Computed values

Calculations on Si6CSn2Ge3 (C2, monoclinic) with PET-OMAD-S (machine-learned potential) yield an energy of formation of 0.16 eV/atom.

Calculations on Pb3Zn2STe4 (Cm, monoclinic) with PET-MAD-S 1.6 (machine-learned potential) yield an energy of formation of -0.44 eV/atom.

Calculations on Cu3AsO2Se2 (C2, monoclinic) with r²SCAN yield an energy of formation of -0.44 eV/atom.

Calculations on LiZrNO (Pmmn, orthorhombic) with r²SCAN yield an energy of formation of -2.37 eV/atom.

Calculations on Ge2Bi2Te3Se3 (Cm, monoclinic) with SCAN+rVV10 yield an energy of formation of -0.19 eV/atom.

With r2SCAN+SOC, we obtain for Nb6IrSn (Pm-3, cubic) an energy of formation of -0.32 eV/atom.

With WC, we obtain for CrRh4 (I4/m) (remark: doubtful: it includes the strain energy of another functional's geometry) an energy of formation of -0.06 eV/atom.

Calculations on Ga4Al2P5Sb (P3m1, trigonal) with PET-OMat-S (machine-learned potential) yield an energy of formation of -0.36 eV/atom.

With PBEsol, we obtain for dititanium oxide (Ti2O) (Cmcm, orthorhombic) an energy of formation of -1.89 eV/atom.

Calculations on BaCu2AlS4 (I-42m, tetragonal) with r²SCAN yield an energy of formation of -1.14 eV/atom.

Calculations on Ta4WRu3 (P4/mmm, tetragonal) with MACE-MPA-0 (machine-learned potential) yield an energy of formation of -0.30 eV/atom.

Calculations on Sc4Ga3N7 (R3m, rhombohedral) with r2SCAN+SOC (remark: doubtful: it includes the strain energy of another functional's geometry) yield an energy of formation of -1.30 eV/atom.

With LAK, we obtain for Rb2Pt (Fm-3m, cubic) an energy of formation of -0.31 eV/atom.

Calculations on Ca6SeS5 (C2/m, monoclinic) with PET-OMAD-S (machine-learned potential) yield an energy of formation of -2.19 eV/atom.

With MS0, we obtain for MgSc2HfN4 (P2/m, monoclinic) an energy of formation of -1.79 eV/atom.

Calculations on Ni5GeAs (P4/mmm, tetragonal) with SevenNet-l3i5 (machine-learned potential) yield an energy of formation of -0.27 eV/atom.

With LDA, we obtain for CdAl4Sb4Te (R3m, rhombohedral) an energy of formation of -0.22 eV/atom.

Calculations on LiMoOsGa (F-43m, cubic) with PBEsol yield an energy of formation of -0.19 eV/atom.

With LAK, we obtain for TaW4Mo (P-3m1, trigonal) an energy of formation of -0.07 eV/atom.

Calculations on TiWN2 (I41/amd) with r2SCAN+rVV10 (remark: doubtful: it includes the strain energy of another functional's geometry) yield an energy of formation of -1.00 eV/atom.

With r²SCAN, we obtain for Ca3BeN2O (P4/mmm, tetragonal) an energy of formation of -1.76 eV/atom.

With r2SCAN+rVV10, we obtain for Sn3NO4F3 (R3, rhombohedral) an energy of formation of -1.42 eV/atom.

With SCAN+rVV10, we obtain for TaMoAs2 (Imm2, orthorhombic) an energy of formation of -0.40 eV/atom.

Calculations on TiMo3CN (Imm2, orthorhombic) with SCAN (remark: doubtful: it includes the strain energy of another functional's geometry) yield an energy of formation of -0.47 eV/atom.